Calculated properties

* rutile germanium dioxide, Hg_Ge, N↑ − N↓ equivalent to 1 μB at q = +1 and 2 μB at q = 0: HISS (remark: such values missed their lab check) vertical optical emission energy, conduction band to defect, charge +1 before capture 3.01 eV, vertical absorption energy for exciting a valence band electron to the defect at charge +1 2.03 eV
* cobalt monosilicide (CoSi) (P2_13), freestanding (110) thin film (t = 0.62 nm), 12-layer slab, both surfaces Si-terminated, cut 0.58 Å above the underlying Co/Si layer, 3.7 N atoms/nm² ordered on the upper surface only, T = 300 K, transport along [001]: r²SCAN (remark: not checked against measurements; magnetic here, unlike the bulk, perhaps spuriously; functionals differ widely on its moments; the adsorbed layer is unstable against desorbing as molecules) ballistic conductance divided by width (Gb/W) 1.29 G₀/nm, area-normalized ballistic conductance 0.161 ×10¹⁵ S/m², ratio of ballistic conductance per cross-sectional area to that of the bulk 2.46, (σ/τ)/(σ/τ)_bulk at equal constant τ 3.26, percentage of ballistic conductance carried by majority-spin electrons 94 %, ballistic conductance ratio G/G_clean (same crystallographic direction) 0.732
* interstitial O near the interface of amorphous HfO2 on amorphous InGaZn4O7, 0.1 Å into the amorphous InGaZn4O7 from interface 2, bonded to 2 O at charge +2, bonded to 1 Ga + 1 Hf + 1 Zn at charge -2: HSE (remark: one site in one model; this method missed its lab check) isotropic O-17 hyperfine coupling constant of the atom with the largest spin density, charge state +1 -48.2 MHz
* amorphous In-Zn-O with In:Zn = 5:1, In atom (bonded to 6 O; 2.81 Å from the defect) at interstitial H (charge +1; as a hydroxyl; nearest metals In at 2.6 Å, In at 2.7 Å, In at 2.7 Å, In at 2.8 Å and In at 2.8 Å): r²SCAN (remark: such values missed their lab check, which had only other elements; a learned potential made the glass) quadrupole coupling constant C_Q of ¹¹⁵In -139 MHz, EFG tensor asymmetry 0.57
* the gas-phase reaction Ru(cyclo[CHCHCHCHN])(EtCp) + Si(NH2)4 → Ru(cyclo[CHCHCHCHN])(NH2) + Si(NH2)3(cyclo[C(CH2CH3)CHCHCHCH]), second reactant: a molecular model of an amino group; surface modeled: silicon nitride: r2SCAN-D4//ωB97X-D3(BJ) (remark: not checked against measurements) H(TS) − ΣH(isolated starting reactants) at 298 K for step 1 of 2 on the singlet path 246.1 kJ mol⁻¹
* monoclinic zirconia (P2_1/c), Fe_Zr, N↑ − N↓ equivalent to 5 μB at q = +1 and 4 μB at q = 0: DD-r2SCAN (remark: the spin is unsure; a lower electronic state was found; from an extrapolated curve; such values missed their lab check) E_rel (q = +1, from the q = 0 geometry) 1.26 eV, S (q = +1, from the q = 0 geometry) 33
* gas-phase abstraction Rh(EtCp)(cod) + CH3 → Rh(cyclo[CH2CH2CHCHCH2CHCHCH])(EtCp) + CH4, cod: 1,5-cyclooctadiene: r2SCAN-D4//ωB97X-D3(BJ) (remark: the same calculation in ωB97M-V missed its lab check on activation energies) doublet TS enthalpy relative to isolated reactants (T = 298 K) 14.9 kJ mol⁻¹
* α-cristobalite SiO2(101) with a single-silanol density of 4.9 nm⁻², band of the bend of CH bonded to two O (mixed with the O-C stretch of CH bonded to two O; the higher in wavenumber of 2 such; one mode per cell) at the reacting site after the step O-HfCl3* + HCOOH → O-HfCl2(O2CH)* + HCl (earlier: HfCl4 binds at O-H and loses Cl as HCl), 1.6 nm² per periodic cell: GGA-PBEsol (remark: such values missed their lab check in r2SCAN+rVV10; another conformer than in r2SCAN+rVV10; the product may have lower forms) wave number (harmonic) 1263 cm-1
* 2H-MoSe2 (P63/mmc), interstitial Ti: r2SCAN+rVV10 with HSE06 band edges (remark: a lower state may be missing; a further charge may be stable) highest stable charge state 2 e, lowest stable charge state q 0.00 e
* pristine MgO(100), intact adsorbed CoCp(CO)2, coverage = 0.71/nm2: r2SCAN on r2SCAN+rVV10 geometries ΔVL on adsorption with respect to the adsorbate-free substrate -0.61 eV
* aqueous oxidation of the Si-Si bond of Si(BH3⁻)(SiH3)(OH)-SiH3 (a cluster model of silicon with boron) by peracetic acid, +3 explicit H2O, 1 M etchant, 1-step oxidation: PBE0-D3(BJ)/SMD//B3LYP-D4 (remark: this method missed its lab check) Gibbs energy of the transition state relative to the separated reactants (2 Si-O bonds form, Si-Si breaks, O-O breaks and 2 H transfers, 25 °C) 84.4 kJ mol⁻¹
* ZrSi2 (Cmcm), Fe migration by the vacancy mechanism, on Zr's site, paired with a vacancy of Zr, axes c < a < b: r²SCAN (remark: not checked against measurements; activation energies built on it missed their lab check) migration barrier Em (∥ [100]) 3.37 eV, upper-bound migration barrier for diffusion in the (010) plane 3.49 eV, Em (3D), upper bound 5.13 eV, energy of the highest solute–vacancy exchange transition state above the lowest-energy solute–vacancy pair 1.99 eV
* Sn-substituted GaN (P63mc, N-site dopant fraction 6.25%, dopant concentration 2.7×10²¹ cm⁻³), neutral dopants arranged periodically, fixed undoped r2SCAN cell, without spin-orbit interaction: r²SCAN (remark: not checked against measurements) Sn share of the CB edge 0.9 %, Ec(minority spin) − Ec(majority spin) 0.020 eV
* the aqueous conversion of [Mn(C2H3O2)(H2O)5]²⁺ (octahedral, quintet, ligand bound by 1 carboxyl O) to [Mn(C2H4O2)(OH)(H2O)4]²⁺ (octahedral, quintet, ligand bound by 1 carboxyl O, protonated at carboxyl O), balanced by liquid water; ligand, in any protonation state: acetate: LC-ωPBE-D3(BJ)/SMD//B3LYP-D4 with no outer waters (remark: not checked against measurements) ΔG°(25 °C) -10.6 kJ mol⁻¹
* rutile titanium dioxide (P4_2/mnm), (Mg_Ti–V_O) defect complex, charge 0, atom: Ti with 5 O at 1.77 to 1.93 Å, 2.3 Å from the defect: r²SCAN net Bader charge on Ti in the ground state 2.26 e, change in Ti Bader charge relative to the perfect crystal -0.08 e
* F-for-O substitution in amorphous Ga-Zn oxide with 1 Ga to every 1 Zn: DD-PBE0 (remark: a learned potential made the glass; not checked against measurements; some of its traps are shallow in r2SCAN, and may ionise in a larger cell) standard deviation of the (+1/-1) charge transition level over sites 0.23 eV